* BaMo2O7 (P-1): r2SCAN meta-GGA magnetization M 0.00 μ_B/atom